Q: What does HISS give for CdSnBiSb [Cm]?
A: The density of states within about 0.4 eV of the Fermi level is 0.185 states/eV per atom.

Q: What does DFT (r2SCAN) give for Ce₄Mn₄Si₃Ge [I4mm]?
A: The density of states within about 0.4 eV of the Fermi level is 1.708 states/eV per atom, the shear modulus (Hill average) is 29.54 GPa, the Young's modulus (Hill average) is 79.49 GPa, the highest zone-centre vibration of the computed cell is 361.1 cm⁻¹, the energy of mixing from CeMnSi and CeMnGe in the P4/nmm structure is 0.906 meV/atom and the Poisson's ratio (Hill average) is 0.345.

Task: estimate the AM05 result for In₂Al₅N₄As₃ [Cm] (at the lattice parameters of In₂Ga₅N₄As₃).
Answer: density of states within about 0.4 eV of the Fermi level 0.094 states/eV per atom

Q: What does WC give for Ga₅Sb₃N₆As₂ [P3m1] (at the lattice parameters of Ga₅Al₃N₆As₂)?
A: The density of states within about 0.4 eV of the Fermi level is 0.181 states/eV per atom.

Task: estimate the hybrid DFT (HSE06) result for Zr₂Fe₂Al [C2/m].
Answer: density of states within about 0.4 eV of the Fermi level 0.413 states/eV per atom

Q: What does SCAN give for zinc blende Sn₀.₅Ge₀.₅?
A: The density of states within about 0.4 eV of the Fermi level is 0.052 states/eV per atom.

Q: What does DFT (PBEsol) give for PdIr₇Si₄ [I4̄2m]?
A: The density of states within about 0.4 eV of the Fermi level is 0.681 states/eV per atom, the shear modulus (Hill average) is 74.32 GPa, the Young's modulus (Hill average) is 203.8 GPa, the elastic constant C11 is 453.8 GPa, the elastic constant C12 is 171.3 GPa and the elastic constant C13 is 164.8 GPa.

Task: estimate the hybrid DFT (HSE06) result for ZrPt₂Ni [P4/mmm].
Answer: density of states within about 0.4 eV of the Fermi level 0.230 states/eV per atom and highest zone-centre vibration of the computed cell 216.6 cm⁻¹